First-principles data

Ti6IrSn2 (P-62m) / r²SCAN (remark: With all its spins parallel, the crystal lies 34 meV per spin above this order in r2SCAN, which is far less than in the model. So its spins don't follow the model, and none of these values can be relied on) / ΘCW -469 K